Simulation summary

Formula	Space group	Case	Method	Remark	Result
Zr4InGe	P4/mcc	-	DFT-PBEsol	-	average DOS within approximately ±0.4 eV of the Fermi level 0.887 states/eV per atom; arithmetic mean of the Voigt and Reuss shear moduli 65.97 GPa; Young's modulus E in the Hill approximation 166.0 GPa; elastic tensor component C11 170.2 GPa; elastic tensor component C12 85.57 GPa; elastic tensor component C13 77.69 GPa
Ta3WMo8	P1	titanium substituting for molybdenum (Ti_Mo) (site 1 of 8), 1 out of 16	GAM	-	average DOS within approximately ±0.4 eV of the Fermi level 0.561 states/eV per atom
MgRh2Si	Cmcm	neutral silicon vacancy defect (Vac_Si), simulation box of 24 atoms	DFT-PBEsol	-	average DOS within approximately ±0.4 eV of the Fermi level 0.605 states/eV per atom
Ta2NbWS8	Pmm2	-	optB88-vdW	-	average DOS within approximately ±0.4 eV of the Fermi level 0.548 states/eV per atom
Pt4AuZn10	C2/m	-	vdW-DF-cx	-	average DOS within approximately ±0.4 eV of the Fermi level 0.305 states/eV per atom
Sr2FeNbO6	Fm-3m	germanium substituting for iron (Ge_Fe), 1 out of 4	DFT (r2SCAN)	-	average DOS within approximately ±0.4 eV of the Fermi level 0.137 states/eV per atom; spin polarization around the Fermi energy -100 %; net spin magnetization integrated over the cell 14 μ_B; max. atomic spin moment m_s 4.009 μ_B
fluorite-type CoSi2	Fm-3m	Pt substituting for Si, 1 in 16	BEEF-vdW	-	average DOS within approximately ±0.4 eV of the Fermi level 0.397 states/eV per atom
HfZr3Pd4Ge4	Cm	-	hybrid DFT (HSE06)	-	average DOS within approximately ±0.4 eV of the Fermi level 0.211 states/eV per atom
ThAsS	P4/nmm	-	hybrid DFT (HSE06)	doubtful	average DOS within approximately ±0.4 eV of the Fermi level 0.294 states/eV per atom
SrPt4Ga2Al	R-3m	-	DFT-PBEsol	-	average DOS within approximately ±0.4 eV of the Fermi level 0.370 states/eV per atom
Mg6InGa5	C2/m	-	DFT-PBEsol	-	average DOS within approximately ±0.4 eV of the Fermi level 0.344 states/eV per atom
Ti5Ru2C3	R-3m	neutral Ru-on-Ti antisite (site 3 of 3), 40-atom cell	SOGGA	-	average DOS within approximately ±0.4 eV of the Fermi level 0.546 states/eV per atom
Nb2CN	Cmc21	As substituting for N, 1 in 8	DFT (LDA)	-	average DOS within approximately ±0.4 eV of the Fermi level 0.546 states/eV per atom
YRhAl5	P4/mmm	neutral aluminum antisite on the yttrium site (Al_Y), simulation box of 56 atoms	mBEEF	-	average DOS within approximately ±0.4 eV of the Fermi level 0.287 states/eV per atom
Ba6SrCa5Mg4	C2/m	-	hybrid DFT (HSE06)	-	average DOS within approximately ±0.4 eV of the Fermi level 0.901 states/eV per atom
MgIrAgIn	F-43m	neutral Ir vacancy, 32-atom cell	r²SCAN+SOC	-	average DOS within approximately ±0.4 eV of the Fermi level 0.355 states/eV per atom